Calculated properties

Within PBEsol, Ba6Sr8Ni intermetallic (space group No. 148) is found to have a formation energy from the elements of 0.00 eV per atom. Ta9V3Nb2 intermetallic (space group No. 1) was studied in PET-OMat-S (machine-learned potential), where its Hill-averaged shear modulus G_H equals 27.89 GPa, its polycrystalline Young's modulus (Hill) equals 79.57 GPa, its highest Γ-point phonon frequency of the simulation cell equals 200.5 1/cm, its mixing energy relative to Ta6Nb and V6Nb in the R-3 structure equals 27.58 meV atom⁻¹, its Hill-averaged Poisson ratio equals 0.426 and its aggregate compressional wave velocity V_P equals 4.015 km/s. Within r²SCAN, Al2SeSTe (space group Cc) is found to have a formation energy from the elements of -0.96 eV per atom. An In_Mn center in MnSr2S2F2 (space group No. 115) (1 in 4) was studied in r²SCAN, where its lattice constant a equals 3.958 angstrom, its c equals 8.977 angstrom, its avg. dopant–NN distance (4 neighbors) equals 2.637 angstrom and its relative change in volume per atom equals 2.781 %.